Computed values

[GGA-PBEsol] CuGa4 (space group Im-3m): density = 6.421 g/cm³, mean distance to the nearest neighbour = 2.432 Å, lattice constant a = 5.616 Å, mean distance from the Cu site to its 8 nearest neighbours = 2.432 Å
[GGA-PBEsol] AuAlO2 (space group R-3m), started as C2/m: density = 9.600 g/cm³, mean distance to the nearest neighbour = 1.966 Å, lattice constant a = 2.898 Å, lattice constant c = 18.26 Å, shortest distance from Au to another atom = 2.098 Å
[r²SCAN] CdCl2 (space group Pbcn): density = 4.114 g/cm³, mean distance to the nearest neighbour = 2.622 Å, lattice constant a = 6.008 Å, lattice constant b = 7.452 Å, lattice constant c = 6.611 Å, shortest distance from Cd to another atom = 2.622 Å [experimental value: CdCl2 (hexagonal, R-3m): density = 4.07 g/cm³]
[r²SCAN] Pb2SSe (space group R-3m), starting from the monoclinic Cm structure: density = 7.780 g/cm³, mean distance to the nearest neighbour = 3.020 Å, lattice constant a = 4.297 Å, lattice constant c = 21.04 Å, shortest distance from Pb to another atom = 3.001 Å
[rVV10] GaN (space group P-6m2): density = 4.866 g/cm³, mean distance to the nearest neighbour = 1.871 Å, lattice constant a = 3.241 Å, lattice constant c = 6.284 Å, mean distance from the Ga site to its 3 nearest neighbours = 1.871 Å [experimental value: GaN (wurtzite, P63mc): density = 6.15 g/cm³]
[GGA-PBE] InNa3O2 (space group Pmmm): density = 3.316 g/cm³, mean distance to the nearest neighbour = 2.287 Å, lattice constant a = 3.445 Å, lattice constant b = 4.465 Å, lattice constant c = 7.024 Å, mean distance from the Na site to its 2 nearest neighbours = 2.341 Å
[GGA-PBEsol] CuAl3 (space group P-6m2): density = 4.054 g/cm³, mean distance to the nearest neighbour = 2.636 Å, lattice constant a = 2.804 Å, lattice constant c = 8.693 Å, mean distance from the Cu site to its 6 nearest neighbours = 2.580 Å
[r²SCAN] ZrCu (space group Pm-3m), +0.75% biaxial strain in the (001) plane: density = 7.439 g/cm³, mean distance to the nearest neighbour = 2.821 Å, shortest distance from Zr to its first shell of neighbours = 2.821 Å, longest distance from Zr to its first shell of neighbours = 2.821 Å, strain normal to the (001) plane = -1.291 % [experimental value: unstrained ZrCu (amorphous): density = 7.3 g/cm³ (metallic glass)]